We ran HSE06 on r2SCAN+rVV10 geometries on polar orthorhombic (Pca21) HfO2 with Si on 6.25% of the cation sites ((001) film at -1% biaxial strain, one quasi-random Hf30Si2O64 cell, uniform polarization reversal with oxygen crossing the cation planes, through Pbcm) and found that its computed bandgap (at the transition state) is 5.78 eV.
When the reaction MoO2Cl2 → MoO2Cl2* (between the inhibitors) at a full inhibitor layer of ethanethiol (bound by EtSH → C2H5S* + ½ H2; 5.9 per nm²), less one molecule per cell, on clean (110) facet of Mo (1.54 nm² cell) is calculated with optB88-vdW//r2SCAN+rVV10 (remark: not checked against measurements; the adsorbed precursor is ionized, so this holds only at about one per cell; the top may be a constrained point on the way into the layer), the Ea from the adsorbed state is -0.06 eV.
We ran r2SCAN with HSE06 band edges on Ge on Nb's site in B-Nb2O5 in C2/c (in the growth that favours it most, with chemical potentials relative to the elements of -3.25 eV for Ge and -7.36 eV for Nb) (remark: not checked against measurements) and found that its formation energy in the +1 charge state with the Fermi level at the valence band maximum is 1.75 eV, its formation energy in the 0 charge state with the Fermi level at the valence band maximum is 2.38 eV, its formation energy in the -1 charge state with the Fermi level at the valence band maximum is 3.53 eV and its defect formation energy with EF halfway between the VBM and CBM is 1.50 eV.
When a C atom (in C2H5O; bonded to 2 H, O and C) of reacted Si(OEt)4 (split into C6H15O3Si (on O and Zn) and C2H5O (on Zn)) on bare amorphous InGaZnO4 (coverage 0.86 per nm²) is calculated with r2SCAN+rVV10 (remark: one small patch, and a learned potential made the glass; other products may be lower), the length of the C–H bond is 1.10 Å, the length of the C–O bond is 1.43 Å, the d(C–C) is 1.51 Å and the vertical position with respect to the top non-H surface atom prior to adsorption is 1.4 Å.
When Bi_4 adsorbed on a 2D h-BN monolayer (unreacted with the surface) is calculated with r2SCAN+rVV10 (remark: this method missed its lab check), the energy of the heaped or upright form less the flat-lying form is -1.51 eV.
We ran r2SCAN on S-doped GaAs (F-43m, 3.4×10²⁰ cm⁻³, 1.56% of As sites substituted) (periodic array of neutral dopants, at the undoped r2SCAN lattice, no spin-orbit coupling) (remark: the same calculation in HSE06 missed its lab check; the sampled k-points may miss some valleys) and found that its upward shift of the absorption onset energy (pristine host, same electron density, uniform neutralising background) is 0.663 eV, its electron optical mass in the jellium-doped pure host at equal carrier density is 0.176 mₑ and its bare plasma frequency ωp of the dopant-free host with equally many electrons in jellium is 1.64 eV.
We ran r2SCAN on an O atom (bonded to 4 Zn; 3.87 Å from the defect) at interstitial H (charge +1; as a hydroxyl; nearest metals Zn at 2.4 Å, Zn at 2.4 Å, Zn at 2.4 Å, Zn at 2.5 Å and Zn at 2.5 Å) in amorphous In-Zn oxide (In:Zn = 1:5) (remark: not checked against measurements; a learned potential made the glass; without the cell's charged background, about 0.2 eV higher per unit of positive charge; with the core hole its sign may differ) and found that its initial-state ΔBE(O 1s) vs. the O mean in the defect-free film is -0.09 eV and its ΔEB(O 1s, initial state) with respect to the same site in the defect-free cell is 0.11 eV.
When a vacancy of In next to interstitial H in bixbyite In2O3 in Ia-3 (charge -1, spin 1/2, on the In site with 6 O at a mean 2.19 Å, about C1 symmetry, nucleus: O with 3 In at 2.18 to 2.29 Å, with the most spin) is calculated with DD-PBE0 on HSE06 geometries (remark: this charge is never the stable one), the a_iso(¹⁷O) is -49.3 MHz, the anisotropic ¹⁷O hyperfine coupling constant b (A∥ = a + 2b) is -131 MHz, the ¹⁷O NQCC is -13.4 MHz and the net unpaired spin inside the atomic Voronoi polyhedron is 0.894 electrons.
When bis(dimethylamino)dimethylsilane adsorbed on β-Si3N4(0001) with 6.0 OH and 6.0 NH per nm² (1.50 nm² cell) is calculated with r2SCAN+rVV10 (remark: not checked against measurements; the slab has a lower form), the non-dissociative adsorption energy (negative if bound) is -0.99 eV.
We ran rev-vdW-DF2 on RhH adsorbed on Si-terminated MnP-type RhSi(011) (axes b < a < c) and found that its minimum adsorbate–surface Rh–Si distance is 2.23 Å, its minimum Rh-Rh bond length between adsorbate and surface is 2.69 Å, its minimum adsorbate–surface H–Rh distance is 1.95 Å and its Rh–H bond length in the adsorbate is 1.69 Å.
We ran HISS on a defect pair of a silicon vacancy and an interstitial fluorine atom in Si-I (net spin 0 μB at charge +1 and 1 μB at charge 0) (remark: such values missed their lab check) and found that its vertical photoluminescence energy for electron capture at charge +1 is 0.82 eV, its vertical optical ionization energy, electron to the conduction band, initial charge state 0 is 1.15 eV, its vertical emission energy for radiative hole capture at charge state 0 is 0.28 eV and its vertical photoionization energy for hole emission from charge state +1 is 0.60 eV.
We ran ωB97M-V//r2SCAN+rVV10 on the reaction O-H* + butanal → O-(butanal·H)* on amorphous WO3 with 4.1 OH per nm² (a model of tungsten's native oxide) (1.46 nm² cell) (remark: not checked against measurements; one patch of a glass that a learned potential made) and found that its reaction energy from the separated reactants to the adsorbed products is -0.69 eV.